First-principles data

PBE0-D3(BJ)//ωB97X-D3(BJ) run on gas-phase dissociative electron attachment e⁻ + CrO2H(NMe2) → CrO2H⁻ + NMe2 (remark: not checked against measurements; the double hybrid and the other functionals disagree) finished: thermodynamic threshold energy at 0 K = 0.01 eV
rev-vdW-DF2 run on reaction Ni(CH2CHCH2)(Cp)* → Ni(cyclo[CCHCHCHCH])(CH2CHCH2)* + H* on Ni-terminated δ-Ni2Si(100) (axes b < a < c) precovered with 22.9 Ni per nm², 1.05 nm² of surface per periodic cell (remark: this method missed its lab check on clean surfaces' barriers; an adsorbate's ring lies on the surface, and has nearly left its metal; an adsorbed state may be short-lived; the program warned about an electronic state) finished: reaction barrier measured from the adsorbed reactant = 0.71 eV